Simulation summary

According to PET-OMat-S (machine-learned potential), YZn2Sn2 (Cmcm, #63) has a bulk modulus of 64 GPa.
At the DFT (r2SCAN) level, Li2MgCoN2 (R3m, #160) (remark: not the ground state) shows a bulk modulus of 119 GPa.
At the hybrid DFT (HSE06) level, H4NF-III shows a bulk modulus of 48 GPa.
According to SevenNet-l3i5+D3(BJ) (machine-learned potential), ScAlTaNbO8 (Cm, #8) has a bulk modulus of 170 GPa.
According to PET-OMat-S (machine-learned potential), PdPt7Te12 (Pm) has a bulk modulus of 48 GPa.
At the PET-MAD-S 1.6 (machine-learned potential) level, Sr2PdGa3 (P-6m2) shows a bulk modulus of 52 GPa.
According to DFT (PBEsol), K3H2Cl (P-3m1, #164) has a bulk modulus of 15 GPa.
At the DFT (r2SCAN) level, InAl2As2Sb (Cm, #8) shows a bulk modulus of 63 GPa.